{"formula": "Gd5In3", "sg": "I4/mcm", "xc": "DFT-r2SCAN", "volume per atom [Å³/atom]": 29.2}